DFT results

Crystal & System & Method & Remark & Result \\
\hline
nitrided SiO2 on the polar faces of 4H-SiC & Si atom (bonded to 4 O at 1.61 to 1.75 Å; 2.5 Å from the defect's centre; 4.6 Å into the amorphous SiO2 from the interface at the Si face (0001) of 4H-SiC) at an O vacancy (charge +1; spin moment 1 μB; 5.4 Å into the amorphous SiO2 from the interface at the C face (000-1) of 4H-SiC) in a stack & HSE06 ΔSCF & atoms' shifts narrowly missed their lab check; one small model of the interface; the mean of any spin-split line; the carrier is trapped on other atoms nearby; the frozen core made Si's shifts 12% too large in test molecules; includes this model's interface dipole; not converged with the cell's size & ΔEB(Si 2p) relative to the mean EB inside the 4H-SiC without the defect 4.42 eV \\
SiO2/Si(001) (model 3) & Si atom (bonded to 1 H at 1.48 Å and 3 Si at 2.31 to 2.33 Å; bonded to the added H; 2.1 Å into the Si from the interface) at a Si vacancy with added 3 H (charge 0; spin moment 1 μB; 3.3 Å into the Si from the interface) in a stack & HSE06 ΔSCF & atoms' shifts narrowly missed their lab check; one small model of the interface; the mean of any spin-split line; the frozen core made Si's shifts 12% too large in test molecules & Si 2p core-level shift relative to the mean binding energy inside defect-free Si -0.19 eV \\